AlCo2Nd2 (Immm) by r²SCAN => Curie temperature (Tc) without the contribution of 4f moments 345 K